Simulation summary

[LAK] monoclinic TiHf₅N₆ (C2/m, no. 12): electronic DOS in a window of about ±0.4 eV centered on the Fermi energy = 0.318 states/eV per atom
[MACE-MPA-0 (machine-learned potential)] rhombohedral MnGeSeTe (R3m, no. 160) (remark: not the ground state): min. optical phonon freq. at Γ (imag. as negative) = 59.59 1/cm